{"compound": "gallium vacancy near the interface of SiO2 with the (1-100) surface of GaN", "system": "4.3 Å from the interface 2 plane, in GaN, coordinated to 4 N", "method": "HSE06", "remark": "one site in one model; this method missed its lab check", "vertical charge transition level above the GaN VBM (charge 0 → -1) [eV]": 1.89, "relaxation energy after the vertical transition from charge 0 to -1 [eV]": 0.53, "vertical charge transition level above the GaN VBM (charge -1 → 0) [eV]": 0.86, "relaxation energy after the vertical transition from charge -1 to 0 [eV]": 0.50, "1D configuration coordinate offset ΔQ, charge states 0/-1 [amu^½ Å]": 1.9}